- Si (space group Fd-3m, No. 227), knocked-on silicon atom, bonded to 4 Si, 144-atom cell at 0 K, kicked along [-1 0.19 0], 47° from pointing at a bonded neighbour, on a line that passes 1.5 Å from the Si atom 4.3 Å ahead, one trajectory after a recoil of 22.6 eV: r²SCAN molecular dynamics t(E_pot,max) 101.0 fs, distance of the primary knock-on atom (PKA) from its initial position when the potential energy is highest 3.81 Å, minimum Si–Si distance reached in the cell 1.76 Å
- C (space group Fd-3m, No. 227), knocked-on carbon atom, bonded to 4 C, 184-atom cell at 0 K, kicked along [-1 -0.48 0.9], 16° from pointing at a bonded neighbour, on a line that passes 0.4 Å from the C atom 1.5 Å ahead, one trajectory after a recoil of 56.3 eV: r²SCAN molecular dynamics t(E_pot,max) 34.6 fs, distance of the primary knock-on atom (PKA) from its initial position when the potential energy is highest 1.89 Å, minimum C–C distance reached in the cell 0.87 Å
- SiGe (space group F-43m), recoiling Ge atom, bonded to 4 Si, 144-atom cell at 0 K, kicked about 3° off [110], 33° from pointing at a bonded neighbour, on a line that passes 0.2 Å from the Ge atom 3.9 Å ahead, one trajectory after a recoil of 27.1 eV: r²SCAN molecular dynamics t(E_pot,max) 148.5 fs, distance of the primary knock-on atom (PKA) from its initial position when the potential energy is highest 4.16 Å, minimum Ge–Ge distance reached in the cell 1.79 Å, d_min(Ge–Si) reached in the cell 1.79 Å, minimum Si–Si distance reached in the cell 1.97 Å
- N4 Si3, knocked-on silicon atom, β-Si3N4 structure, bonded to 4 N, 182-atom cell at 0 K, kicked along [-0.9 -0.1 1 -0.09], 56° from pointing at a bonded neighbour, on a line that passes 1.3 Å from the N atom 3.0 Å ahead, one trajectory after a recoil of 81 eV: r²SCAN molecular dynamics t(E_pot,max) 67.3 fs, distance of the primary knock-on atom (PKA) from its initial position when the potential energy is highest 6.81 Å, minimum N–N distance reached in the cell 1.67 Å, d_min(N–Si) reached in the cell 1.34 Å, minimum Si–Si distance reached in the cell 1.66 Å